When Al (fcc, Fm-3m) is measured, the resistivity is 2.65 μΩ cm (300 K). GGA-PBEsol gives hcp aluminum a resistivity ρ at 300 K of 2.7 micro-ohm cm.

r²SCAN gives tetragonal TiZrC2 (space group P4/mmm, No. 123) a resistivity ρ at 300 K of 25.8 micro-ohm cm.

GGA-PBEsol predicts that cubic YMg2Sr (space group Fm-3m, No. 225) has a resistivity ρ at 300 K of 43.1 micro-ohm cm.

r²SCAN predicts that SrMgAgZn (space group R3m) has a resistivity ρ at 300 K of 14.9 micro-ohm cm.